First-principles data

Cd5HgTe6 (space group C2) was studied in r2SCAN+D3(BJ) (remark: doubtful: it includes the strain energy of another functional's geometry), where its E_f equals -0.5 eV per atom.
Within SevenNet-l3i5 (machine-learned potential), Ni3Te2Se4 (space group No. 12) (remark: without LO-TO splitting) is found to have a highest-frequency Γ mode without LO–TO splitting of 227 cm⁻¹.
A neutral K-on-Rb antisite in Ag3KRb2Sb2 (space group No. 166) (32-atom simulation cell, with respect to the elemental phases) was studied in PET-OMat-S (machine-learned potential), where its ΔE_f equals -0.1 eV.
PtPdNi2 (space group R3m) was studied in r²SCAN, where its magnetization M equals 0.6 μ_B/atom.
Al5Sc4Ba (space group No. 123) was studied in BEEF-vdW, where its density of electronic states g(E) within roughly 0.4 eV on either side of the Fermi level equals 0.627 states/eV per atom.
Within PET-OMAD-S (machine-learned potential), WMo2Ga (space group P42/mmc) is found to have an E_f of -0.1 eV per atom.
The (100) surface of BiIn2Ti5 (space group No. 139) (d_slab = 6.3 Å) was studied in HSE06, where its work function φ equals 4.1 eV.
SnCs2Cl2At2 (space group No. 139) was studied in PET-MAD-S 1.6 (machine-learned potential), where its G_VRH equals 8.40 GPa, its Hill-averaged Young's modulus equals 21.06 GPa, its elastic constant C11 equals 29.74 GPa, its elastic constant C12 equals 11.12 GPa, its elastic constant C13 equals 4.18 GPa and its elastic constant C33 equals 29.93 GPa.
GeSi8C (space group No. 8) was studied in GGA-PBEsol, where its E_f equals 0.1 eV per atom.
Within r²SCAN, an In-on-Zn substitution in WZn2O4 (space group No. 15) (substituted fraction x = 1/8) is found to have a substitution energy E_sub of 0.6 eV.
Mn2K2RbF7 (space group No. 139) was studied in SCAN+rVV10 (remark: not the ground state), where its largest local magnetic moment (spin contribution) equals 4.610 μ_B.
The (010) surface of NbAlSc2O7 (space group No. 8) (d_slab = 13.3 Å) was studied in HSEsol, where its calculated energy band gap equals 5.4 eV.
Within HSE06, the (100) surface of WNbTaSi6 (space group No. 42) (d_slab = 4.6 Å) (remark: doubtful: it includes the strain energy of another functional's geometry) is found to have a γ_surf of 2.3 J/m².
Within r²SCAN, a neutral vacant Zn site (site 2 of 2) in ZnPd2Sr (space group No. 12) (36-atom simulation cell, with respect to the elemental phases) is found to have a ΔE_f of 1.5 eV.
Within HSE06, WTeO6 (space group No. 148) is found to have a calculated energy band gap of 3.4 eV.
A P-on-N substitution (site 1 of 4) in Al4In3ScN8 (space group No. 5) (substituted fraction x = 1/16) was studied in HSE06, where its calculated max. energy gap near E_F equals 2.035 eV and its calculated HOMO-LUMO energy gap ΔE_HL equals 2.035 eV.
The (110) surface of MnCu2In (space group Fm-3m) (8.6 Å film) was studied in PBEsol+DMFT, where its long-time d-shell moment in the paramagnet (maximum over sites) equals 3.913 μ_B and its largest instantaneous d-electron local moment equals 3.979 μ_B.
The (11-20) surface of NiAs-type barium oxide (space group No. 194) (d_slab = 7.5 Å) was studied in HSEsol, where its CBM depth below vacuum equals 0.5 eV. Measurements on BaO (Fm-3m) find an electron affinity of 1.3 eV.
SrLaAg2Ge2 (space group P-3m1) was studied in r2SCAN+SOC (remark: doubtful: it includes the strain energy of another functional's geometry), where its E_f equals -0.6 eV per atom.
The (0001) surface of molybdenum digermanide (MoGe2) (space group No. 180) (d_slab = 13.5 Å) was studied in MS0, where its work function φ equals 4.3 eV.
The (110) surface of thorium disulfide (ThS2) (space group No. 225) (d_slab = 11.7 Å) was studied in HSE06, where its CBM depth below vacuum equals 2.6 eV.
Within optB88-vdW, a Mg-on-Ge substitution in Hf3Ge2 (space group No. 127) (substituted fraction x = 1/12) (remark: doubtful: it includes the strain energy of another functional's geometry) is found to have a substitution energy E_sub of 2.5 eV.
Within LDA, a neutral In interstitial in InGa3Te3S (space group P3m1) (32-atom cell, from the pure elements) (remark: doubtful: it includes the strain energy of another functional's geometry) is found to have a ΔE_f of 0.5 eV.
Within r²SCAN, a neutral Pt-on-Ni antisite in Ni2Pt3Ba (space group No. 191) (36-atom simulation cell, with respect to the elemental phases) is found to have a ΔE_f of -0.2 eV.
A neutral Cl interstitial in ZnN6 (space group P1) (28-atom cell, Zn-rich) was studied in r2SCAN+D3(BJ)-ATM (remark: doubtful: it includes the strain energy of another functional's geometry), where its ΔE_f equals 0.7 eV.
Within r2SCAN+rVV10, an atomically thin sheet of Mn2MgO8 (space group No. 164) (number of layers: 3) is found to have a CBM depth below vacuum of 6.8 eV.
Within r²SCAN, the (010) surface of Ag3Zn3Ga2 (space group C2/m) (6.8 Å film) is found to have a mean nearest-neighbour (NN) spacing of 2.583 Å, a film thickness t from the outermost nuclear positions of 5.338 Å and a closest atom–atom distance of 2.514 Å.
Hg2SiGeO6 (space group No. 148) was studied in HSE06, where its calculated energy band gap equals 2.4 eV.
Within HSE12, the (110) surface of Pd2AgSn (space group Fm-3m) (9.0 Å film) is found to have a calculated energy band gap of 0.0 eV.
Sb substituting for S in Ti2N2S (space group P63/mmc) (1 in 6) was studied in revTPSS, where its density of electronic states g(E) within roughly 0.4 eV on either side of the Fermi level equals 0.177 states/eV per atom.
A Sc-on-Ca substitution in Cu2CaO3 (space group No. 59) (substituted fraction x = 1/8) was studied in GGA-PBEsol, where its density of electronic states g(E) within roughly 0.4 eV on either side of the Fermi level equals 0.299 states/eV per atom.
A neutral vacant Co site (site 2 of 5) in Co3Nb (space group No. 156) (calculated in a cell of 36 atoms) was studied in GGA-PBEsol (remark: not the ground state), where its density of electronic states g(E) within roughly 0.4 eV on either side of the Fermi level equals 1.383 states/eV per atom, its electron spin polarization in an energy window around E_F equals -25.56 %, its net spin magnetic moment per cell equals 14.51 μ_B and its largest local magnetic moment (spin contribution) equals 1.228 μ_B.